DFT results

r²SCAN+rVV10 gives the reaction GeH3SiH3(g) → GeH2SiH3* + H* (dissociative adsorption) at two bonded surface atoms (bare Si and bare Si) on otherwise H-covered Si(110) (1.25 nm² cell) (remark: so low a frequency is only rough) a lower limit of the transition-state imaginary vibrational frequency of 192 1/cm.